Calculated properties

[the RPA on a reaction (on r2SCAN's orbitals)] ZnSiP2 [P-4m2, No. 115], reaction: release_Zn: RPA energy change ΔE on decomposition yielding solid Zn = 0.96 eV per Zn atom
[the RPA on a reaction (on r2SCAN's orbitals, with some energies from r2SCAN)] TlZn2AuO4 [R-3m, No. 166], reaction: release_Zn (remark: with the correction of another form of a product): RPA energy change ΔE on decomposition yielding solid Zn = 3.08 eV per Zn atom